Simulation summary

formula & symmetry & system & theory & remark & result \\
\hline
CuPt-type In$_{0.5}$Al$_{0.5}$P & - & - & PBEsol & - & B$_0$ 76 GPa \\
Hg3Bi & Fm-3m & - & LDA & - & cell volume per atom 24.1 Å³ per atom \\
LiCu$_3$Al$_4$O$_8$ & C2 & -1% (010) biaxial strain & PBEsol & - & average electron effective mass 0.63 mₑ \\
SiWO$_5$ & Pm & - & PBE & doubtful: it includes the strain energy of another functional's geometry & formation energy per atom -2.12 eV per atom \\